Calculated properties

Calculations on CoFe3B4 (Imm2) with MACE-MPA-0 (machine-learned potential) yield an E_f of -0.4 eV atom⁻¹. With DFT (LDA), we obtain for MnGaGe (P4/nmm) a net magnetization of 0.7 μB/atom. When it is measured, the saturation moment per atom is 0.553 μB (Cu2Sb type).